Computed values

| compound | symmetry | case | measured | method | remark | result |
|---|---|---|---|---|---|---|
| SiO2 on Si0.75Ge0.25(110) strained to Si | - | Si dangling bond (backed by three Si, a centre of the Pb family) with added H near the interface, 1.0 Å into the Si0.75Ge0.25 from interface 1 | - | r2SCAN meta-GGA | one site in one model; a lower structure may be missing; the same calculation in HSE06 missed its lab check | energy gain on capture of a free H atom (positive if bound) without change of the charge state 0 3.44 eV; binding energy (BE) relative to gas-phase atomic H (E$_F$ − E$_{VBM}$ = 0 in Si$_{0.75}$Ge$_{0.25}$, positive means bound) 3.44 eV; binding energy relative to an isolated H atom with the Fermi level at midgap of Si$_{0.75}$Ge$_{0.25}$ (positive = bound) 3.44 eV; energy cost of removing the bound H as a free atom with E$_F$ at the conduction band edge of Si$_{0.75}$Ge$_{0.25}$ 3.30 eV |
| hydroxylated α-cristobalite SiO$_2$(101) (4.9 OH/nm², single silanols) | - | etch step (*O)3SiF + HCOOH(g) → (*O)2SiF(OCHO) + *OH (HCOOH breaking the Si-O back bond), 1.63 nm² supercell | - | transition-state theory on HSE06-D3(BJ)//r2SCAN+rVV10 | r2SCAN+rVV10 missed its lab check on barriers | base-10 logarithm of the reaction rate in s⁻¹ per unoccupied site, starting from the gaseous reactant at 1 Torr and 25 °C -12.8; base-10 logarithm of the reaction rate in s⁻¹ per unoccupied site, starting from the gaseous reactant at 1 Torr and 250 °C -6.8; base-10 logarithm of the reaction rate in s⁻¹ per unoccupied site, starting from the gaseous reactant at 1 Torr and 600 °C -3.4; log₁₀[k(25 °C)/s⁻¹] for reaction from the adsorbed complex -12.2; log₁₀[k(250 °C)/s⁻¹] for reaction from the adsorbed complex -1.6; log₁₀[k(600 °C)/s⁻¹] for reaction from the adsorbed complex 4.0 |
| MoO$_2$Cl$_2$ over hydroxylated h-La$_2$O$_3$(0001) (hexagonal, 10.0 OH per nm²) | - | undissociated, 0.83 molecules/nm² | - | r2SCAN+rVV10 | partly dissociated, with a bond stretched by over 18%; one of several forms of this termination; the surface is metastable, as it has a lower form; a bond of the surface opens | net QTAIM charge of the adsorbate -0.50 e; adsorption-induced change in vacuum level, ΔE$_{vac}$ 1.63 eV |
| amorphous InGaZnO4 of low density (4.75 g/cm³) | - | O atom (neighbours Ga at 1.84 Å (which has 3 O), Zn at 1.87 Å (4 O), Zn at 1.92 Å (4 O); 2.97 Å from the defect) at an O vacancy holding one H (charge -1; as H on metal; the missing O was bonded to 1 Ga and 3 Zn; nearest metals Ga at 1.7 Å, Zn at 1.8 Å, Zn at 2.1 Å, Ga at 3.7 Å and In at 3.7 Å) | - | r2SCAN meta-GGA | such values missed their lab check; a learned potential made the glass; it may ionize in a larger cell; metals trap two of the electrons, and in HSE06 such forms are almost never as stable as charge +1 | nuclear quadrupole coupling constant C_Q of ¹⁷O 4.98 MHz; η$_Q$ 0.39 |
| cubic Cu | Fm$\bar{3}$m, cubic | (132) slab, unreconstructed (111) vicinal | Cu (Fm-3m): mean surface energy 1.65 J/m² (solid-vapor) | r2SCAN+rVV10 on rescaled PBEsol geometries | not checked against measurements | specific surface energy 2.12 J/m2 |
| otherwise H-covered Si(001)-2×1 | - | reaction CH2CH(CH3)2* → H* + CH2C(CH3)2(g) (β-hydride elimination; the group's β H atom goes to the Si atom that bore the alkyl) at the two atoms of one dimer (Si-CH2CH(CH3)2 and Si-H), 2.36 nm² cell | - | r2SCAN+rVV10 | - | TS bond length of the new H-Si bond 1.59 Å; TS bond length of the scissile C-H bond 2.03 Å; Si-C distance at the transition state (a bond that the reaction breaks, shorter of two) 2.07 Å; Si-C distance at the transition state (a bond that the reaction breaks, longer of two) 2.49 Å; lower bound on the imaginary frequency of the transition state 363 cm⁻¹ |
| tBuOH adsorbed on Ir(111), with a quarter layer of O in fcc hollows (2×2) | - | coverage 0.98 per nm², intact | - | rev-vdW-DF2 | not checked against measurements | adsorption energy (negative if bound) -0.97 eV |
| polar orthorhombic (Pca21) Hf0.5Zr0.5O2 with Mg on 3.12% of the cation sites and compensating vacancies on 1.56% of the O sites | - | clamped to the polar phase's (001) plane at -2% biaxial strain, in its own lowest orientation, one quasi-random Zr16Hf15MgO63 cell | - | HSE06 on r2SCAN+rVV10 geometries | not checked against measurements | ΔE$_{HOMO}$ relative to the polar Pca2_1 film, aligned at the anions -0.05 eV; anion-aligned conduction band edge, with the polar Pca21 film's conduction band edge as zero -0.06 eV |
| amorphous porous organosilicate (SiCOH) with a 2:3 molar ratio of methyl groups to silicon (Si$_{27}$C$_{18}$O$_{45}$H$_{54}$ structural model) | - | one HF molecule, at the bottleneck of one simulation cell, centered 2.59 Å from the nearest atom of the unperturbed glass, shortest guest–host contact H···O 2.27 Å | - | rev-vdW-DF2 on r2SCAN+rVV10 geometries | not checked against measurements; the glass is a bond-switching model; a lower path may be missing | gas permeation barrier, taken as the maximum insertion energy along the easiest path through the glass with respect to the free gas -0.17 eV; E$_{TS}$ − E$_{min}$ for diffusion (TS: highest point of the easiest path through the glass, min: lowest-energy site) 0.32 eV |
| single K atom adsorbed on suspended single-layer black phosphorus | - | - | - | rev-vdW-DF2 | depends on the cell's size; a carrier spreads over the cell; such values missed their lab check | ε(0/+) − E$_v$ 0.35 eV; E$_c$ − ε(0/+) 0.43 eV; (+1/0) transition level referenced to vacuum -4.80 eV |
| H interstitial in amorphous In-Zn-O (In:Zn = 2:1) | - | realization no. 1 of the 168-atom cell, electron chemical potential at the CBM, atomic reference ½H$_2$ | - | HISS | a learned potential made the glass; the activation energy is too high, to judge by measurements | E$_f$ + E$_m$ (lowest formation energy, long-range migration barrier), q = +1 0.20 eV |
| Ba3Ge5 | Cmcm | r2SCAN structure, axes b < a < c | - | DFT (PBEsol) | - | mean Fermi velocity v$_F$ 3.61 ×10⁵ m/s |
| isolated neutral Al–Au atom pair | - | lowest unrestricted SCF solution located | - | scalar-relativistic r2SCAN | - | ⟨S^2⟩ at 2 Å separation 0.00 |
| clean (110) surface of tungsten | - | reaction Ta(NMe2)5 → Ta(NMe2)4* + NMe2* (Ta(NMe2)5 = pentakis(dimethylamido)tantalum) at a full inhibitor layer of acetylacetone (enol) (bound by Hacac → C5H7O2* + ½ H2; 2.7 per nm²), 1.48 nm² supercell, gas pressure 10 Pa | - | transition-state theory on optB88-vdW//r2SCAN+rVV10 | not checked against measurements; from a constrained structure, not a true saddle; with estimated vibrations | Arrhenius activation energy of the surface reaction starting from the adsorbed state at 250 °C 5.09 eV; log10[k(250 °C)/s⁻¹] for the adsorbed precursor state reacting -39.5; base-10 logarithm of the reactive sticking coefficient, 250 °C -50.6 |
| rutile TiO2 | - | (100) film clamped to the lattice of WO2, space group C2 | - | DD-PBE0 on r2SCAN+rVV10 geometries | not checked against measurements; one mode may be slightly unstable | calculated electronic band gap 3.41 eV |
| wurtzite Zn0.67Mg0.33O with Sn on 4.17% of the cation sites and compensating vacancies on 4.17% of the cation sites | - | stress-free, one quasi-random Zn28Mg16Sn2O48 cell | - | DFT-LDA | not checked against measurements | ε$_⊥$(0) relative to c at fixed strain 7.61; static dielectric constant parallel to c at constant strain, ε$_∥$^S 11.49 |
| hexafluorobutadiene adsorbed on β-Si3N4(0001) with 6.0 F and 6.0 NH per nm² | - | undissociated, 0.67 molecules/nm² | - | ωB97M-V//r2SCAN+rVV10 | not checked against measurements | adsorption energy (negative if bound) -0.51 eV |
| single In atom on suspended graphene with a one-ring pore (six C atoms removed) and O substituted at its 6 rim sites | - | - | - | rev-vdW-DF2 on r2SCAN+rVV10 geometries | the same calculation in r2SCAN+rVV10 missed its lab check | depth of the deepest binding site below the free-atom energy (positive if bound) 1.23 eV; saddle-point energy for passing through, measured from the free-atom limit -1.22 eV; most favorable site energy, adatom on the perfect sheet as reference -0.29 eV; energy difference between the penetration transition state and an adatom on the pristine sheet, positive if the transition state is higher -0.28 eV |
| the reaction Al(N(CH3)2)(C2H5)2* → Al(N(CH3)2)(C2H5)* + C2H5* on Al-terminated Al3Ti(110) | - | - | - | RPBE//rev-vdW-DF2 | the saddle is mainly another motion than the bond's breaking | forward barrier E$_a$,fwd, referenced to the adsorbed reactant 0.22 eV; transition-state energy relative to the gas-phase reactant -0.22 eV |
| clean (0001) surface of ruthenium | - | reaction HfCl4 → HfCl3* + Cl* at a full inhibitor layer of HCOOH (bound by HCOOH → CHO2* + ½ H2; 7.6 per nm²), less one molecule per cell,, 1.57 nm² surface unit cell | - | rev-vdW-DF2//r2SCAN+rVV10 | not checked against measurements; a lower path may exist; from a constrained structure, not a true saddle; the inhibitors move aside, over an unknown barrier; the top may be a constrained point on the way into the layer | E$_{TS}$ − E(separated reactants) 0.17 eV; transition-state destabilization by the inhibitor (positive if raised), inhibited minus uninhibited surface at their respective best sites 2.49 eV |
| CH3CH2CH2CH2 adsorbed on Mo/Si-terminated tetragonal MoSi2(110) | - | - | - | RPBE//rev-vdW-DF2 | the same calculation in rev-vdW-DF2 missed its lab check | formation energy (reference species: CH$_4$(g), H$_2$(g)) 3.25 eV |
| tetragonal IrNb | P4/mmm, tetragonal | - | - | RPBE | not checked against measurements; the lattice has imaginary phonons at 295 K in one or more functionals | A$_{FS}$ (sum of spin-up and spin-down) 51.4 Å⁻²; mean Fermi velocity v$_F$ 7.00 ×10⁵ m/s; density of states at the Fermi level 0.821 states/(eV atom) |
| elementary step SiH$_2$CH$_3$* → SiHCH$_3$* + H* at the Co/Si-terminated (110) surface of CoSi$_2$ | - | - | - | rev-vdW-DF2 | not checked against measurements | surface reaction energy ΔE, each adsorbate in its own cell 0.00 eV |
| tetragonal Ta$_5$Si$_3$ | - | structure optimized with r2SCAN | - | PBEsol + Boltzmann transport with a constant mean free path | the same calculation in r2SCAN missed its lab check | single-band carrier concentration at 295 K from the absolute value of the mean R$_H$ 1.36 ×10²² cm⁻³; μ$_H$/λ at 295 K (mean free path λ in nm) 2.67 cm²/Vs |
| cubic C | Fd$\bar{3}$m, cubic | C-C pair (C$_{\mathrm{i}}$–C$_{\mathrm{i}}$), charge -1, spin 1/2, about C1 symmetry, nucleus: C with 3 C at 1.49 to 1.54 Å, with the most spin | - | r2SCAN on HSE06 geometries | in a test radical the isotropic part was over 25% off the all-electron value | ¹³C Fermi contact term a 246 MHz; ¹³C anisotropic hyperfine parameter b (A∥ = a + 2b) 36.3 MHz |
| surface reaction MoO(CH$_3$)Cl$_2$_ads → MoO(CH$_3$)Cl_ads + Cl_ads on single-crystal Mo(110) | - | - | - | harmonic transition-state theory on RPBE//rev-vdW-DF2 | - | log10 of the backward rate constant in site⁻¹ s⁻¹ at 300 °C and unit coverages 8.3 |
| gaseous PtOCl2 | - | name: dichlorooxoplatinum | - | r2SCAN-D4//ωB97X-D3(BJ) | the singlet is spin-contaminated, so the true gap may differ much; a ground state's spin is unsure | singlet–triplet electronic energy gap (E$_S$ − E$_T$) 0.09 eV |
| a Ga dangling bond (backed by two As and one O) near the interface of Al2O3 on cation-terminated In0.5Ga0.5As(001) | - | 0.5 Å into the In0.5Ga0.5As from interface 2, the lower cation-terminated (001) face of In0.5Ga0.5As against Al2O3, total charge 0, reaction: Ga• + H2O → Ga-OH + H | - | LC-ωPBE + transition-state theory with a kT/h prefactor | one path at one site in one model; the released atom ends up bonded, not free; the products have a lower arrangement; not checked against measurements | common logarithm of the zero-point-corrected back-reaction rate in s⁻¹ at 125 °C 7.2; common logarithm of the zero-point-corrected back-reaction rate in s⁻¹ at 400 °C 9.8 |
| electron-impact dissociative attachment of BCl$_3$(NH$_3$) gas forming BCl$_2$(NH$_3$) and Cl⁻ | - | - | - | PBE0-D3(BJ)//ωB97X-D3(BJ) | not checked against measurements | thermochemical threshold at 0 K 1.36 eV |
| gaseous Ga2(dmae)2Cl4 in the saturated vapor over solid Ga2(dmae)2Cl4 | - | P21/c molecular crystal with 2 formula units in the primitive unit cell | - | r2SCAN-D4//rev-vdW-DF2 | the same calculation in rev-vdW-DF2 missed its lab check on differences between like compounds; melting and decomposition are ignored; this method overstates metal-organics' vapor pressures, on average over tenfold | vapor mole fraction y$_i$ at P$_{sat}$ = 1 Torr 0.85 |
| aqueous In-O scission with HCl as the etching species (In(OH)$_2$(H$_2$O)-OIn(OH)$_2$(H$_2$O) cluster for In$_2$O$_3$) | - | 1 M pre-complexed etchant, +3 explicit H2O, new metal-ligand bond forms first | - | ωB97M-V/C-PCM//B3LYP-D4 | this method missed its lab check; the metal has fewer neighbors than in many solids, so may react far more easily than its film; the metal may hold too few waters; ωB97M-V's barriers on metals are below measured ones; forms with a further bridge, which can be much lower, were left out | Gibbs free energy barrier at 25 °C (largest rise from the reactants or any preceding minimum) 38.8 kJ/mol; common logarithm of the transition-state theory (TST) rate per bond per second with 1 molar pre-associated etchant at 25 °C 6.0 |
| cubic TiN | Fm$\bar{3}$m, cubic | freestanding 1.1 nm (111) film, conduction along [10$\bar{1}$] at 300 K, decomposed by atomic-sphere projection, 9 layers of atoms, each face ending in titanium | - | r2SCAN meta-GGA | magnetic here, unlike the bulk, perhaps spuriously | fraction of the ballistic conductance carried by layer 1 from the top (Ti) 25.1 %; fraction of the ballistic conductance carried by layer 2 from the top (N) 1.2 %; fraction of the ballistic conductance carried by layer 3 from the top (Ti) 13.0 %; fraction of the ballistic conductance carried by layer 4 from the top (N) 1.8 %; fraction of the ballistic conductance carried by layer 5 from the top (Ti) 17.7 % |